Calculated properties

CuNb2Ge (P4/mmm) | r²SCAN | DOS near EF (about ±0.2 eV) 0.389 states/eV per atom | mean Fermi speed 5.609 10⁵ m/s
Bi2K5Cs (P3m1) | PET-MAD-S 1.6 (machine-learned potential) | C44 5.70 GPa | Poisson's ratio νH in the Hill approximation 0.246 | vL (polycrystal) 2.441 km/s | aggregate shear-wave velocity VS 1.416 km/s | ΘD (elastic) 129.1 K